Computed values

When an O atom (bonded to 1 In, 1 Ga and 1 Zn at 1.82 to 2.03 Å) in amorphous In-Ga-Zn-O (In:Ga:Zn = 5:1:3) (quenched structure 2, no defects) is calculated with r2SCAN meta-GGA (remark: such values missed their lab check; a learned potential made the glass), the ¹⁷O C_Q is 5.44 MHz and the quadrupolar asymmetry parameter ηQ is 0.14.
When an O atom (of a hydroxyl; neighbours Ga at 1.88 Å (which has 4 O), Ga at 1.99 Å (5 O); H at 0.974 Å; 0.97 Å from the defect) at an O vacancy holding two H (charge +2; as one H on metal and a hydroxyl; the missing O was bonded to 3 Ga; nearest metals Ga at 1.8 Å, Ga at 1.9 Å, Ga at 2.2 Å, Ga at 3.4 Å and Ga at 3.7 Å) in amorphous GaZnO_x (Ga/Zn = 5/1) is calculated with r2SCAN meta-GGA (remark: such values missed their lab check; a learned potential made the glass), the ¹⁷O C_Q is -6.47 MHz and the quadrupolar asymmetry parameter ηQ is 0.64.
When the reaction O-H* + Ta(NMe2)5 → O-Ta(NMe2)4* + HNMe2 (first ligand exchange) on hydroxylated monoclinic HfO2(-111), with 2.3 terminal OH and 2.3 bridging OH per nm² (1.31 nm² cell) is calculated with r2SCAN+rVV10 (remark: not checked against measurements), the adsorption energy before reaction, E(adsorbed) − E(separated) is -1.55 eV, the energy of reaction between isolated reactants and isolated products is -1.14 eV, the overall reaction energy at the best site found, separated reactants to separated products is -2.36 eV, the E_rxn with the gaseous product still adsorbed, relative to the separated reactants is -2.02 eV and the energy of desorption of the gaseous product is 0.88 eV.
When an O atom (in C3H9GeO3; bonded to C and Ge, and to Cu of the surface; one of 2 alike) of reacted Ge(OMe)4 (split into C3H9GeO3 (on Cu) and CH3O (on Cu)) on uncovered (111) face of copper (adsorbed at an areal density of 1.14/nm²) is calculated with RPBE ΔSCF on r2SCAN+rVV10 geometries (remark: not checked against measurements; other products may be lower), the core-level O 1s binding-energy shift (relative to O bonded to C and Ge in gaseous Ge(OMe)4, after adding the adsorbate-free surface's work function) is -1.74 eV.
We ran r2SCAN+rVV10 on ZrO2 (polar orthorhombic Pca2₁) doped with Ba on 3.12% of the cation sublattice and charge-balanced by vacancies on 1.56% of O sites ((001) film, -1% biaxial strain, one Zr31BaO63 SQS) and found that its effective coordination number (ECN) of Ba is 6.9, its mean bond length around Ba is 2.593 Å, its effective coordination number (ECN) of Zr is 6.6, its mean bond length around Zr is 2.137 Å, its effective coordination number (ECN) of O is 3.3 and its mean bond length around O is 2.136 Å.
When the Hf_Ru defect 0.2 Å beneath the CsCl-type RuSi(110) surface with mixed Ru/Si termination is calculated with r2SCAN+rVV10 on rescaled rev-vdW-DF2 geometries (remark: the same calculation in rev-vdW-DF2 missed its lab check on pure metals), the E_sub (Hf replacing Ru, solid Hf and Ru as references) is -0.16 eV and the energy of segregation from the corresponding site 4.2 Å deep to this site (negative if favorable) is -2.17 eV.
We ran r2SCAN + Landauer transport on B substituting for Si at the (113) twin boundary in C54 TiSi2 (2.79 solute atoms per nm², with a the shortest axis and c the longest) (remark: this method missed its lab check on pure metals' clean boundaries; may not be converged) and found that its solute contribution to the specific grain boundary resistance is 0.090 fΩ m², its resistance-area product is 1.76 fΩ m², its mean electron reflection probability is 51.3 % and its areal Landauer conductance is 0.2922 ×10¹⁵ S/m².
We ran r2SCAN+rVV10 on rescaled r2SCAN geometries on nitrogen trapped by the ruthenium vacancy in intermetallic RuAl [Pm-3m, #221] (remark: not checked against measurements) and found that its base-10 logarithm of the number of vacancies per host atom needed to bind half of the nitrogen atoms at 100 °C is -5.3, its base-10 logarithm of the number of vacancies per host atom needed to bind half of the nitrogen atoms at 400 °C is -3.4 and its base-10 logarithm of the number of vacancies per host atom needed to bind half of the nitrogen atoms at 800 °C is -2.4.